First-principles data

monoclinic ZrO2 (P2_1/c, No. 14), Y_Zr–Sc_Zr pair, charge -1, spin 1/2, about C1 symmetry, nucleus: Zr with 7 O at 2.06 to 2.29 Å, 4.88 Å from the atom with the most spin
functional: HSE06 hybrid DFT
remark: this charge is never the stable one; the isotropic part lacks core polarization
anisotropic component (A∥ − A_iso)/2 of the ⁹¹Zr hyperfine tensor: -0.45 MHz